{"formula": "Ti3SeS2", "sg": "P-6m2", "xc": "GFN1-xTB (tight binding)", "density of states N(E) averaged over approximately E_F ± 0.2 eV [states/eV per atom]": 2.541, "shear modulus (VRH average) [GPa]": 39.41, "Young's modulus (Voigt–Reuss–Hill average) [GPa]": 102.0, "c11 [GPa]": 113.4, "c12 [GPa]": 41.43, "c13 [GPa]": 73.07}
{"formula": "vanadium molybdenum niobium oxide (VMo2NbO8)", "sg": "Pmmm", "case": "under 3 GPa pressure", "xc": "DFT (PBEsol)", "remark": "doubtful", "density of states N(E) averaged over approximately E_F ± 0.4 eV [states/eV per atom]": 0.555}
{"formula": "Sn2RbAsBr2", "sg": "P-6m2", "xc": "PET-OMat-S (machine-learned potential)", "ΔE_f [eV per atom]": -0.78}
{"formula": "intermetallic MnCoPd3Ni3", "sg": "P-4m2", "case": "(001) biaxial strain, ε = -3%", "xc": "DFT (PBE)", "ε_⊥ (normal to the (001) plane) [%]": 3.457}